Simulation summary

The Au-Cr pair (Au_Si–Cr_i) in diamond cubic Si in Fd-3m (charge 0, spin 3/2, about C3v symmetry, nucleus: Cr with 9 Si at 2.51 to 2.75 Å and 1 Au at 2.61 Å, part of the defect and with the most spin) was studied in HSE06 hybrid DFT (remark: not checked against measurements; may be spin-contaminated; sensitive to the k-mesh), where its ⁵³Cr quadrupole coupling constant equals 6.85 MHz and its nuclear quadrupole coupling asymmetry η equals 0.00.

Ge-site Cr (Cr_Ge) in argutite (GeO2) (charge 0, spin 1, about D2h symmetry, nucleus: Cr with 6 O at 1.89 to 1.90 Å, part of the defect and with the most spin) was studied in PBEsol on HSE06 geometries (remark: not checked against measurements), where its ⁵³Cr quadrupole coupling constant equals 35.3 MHz.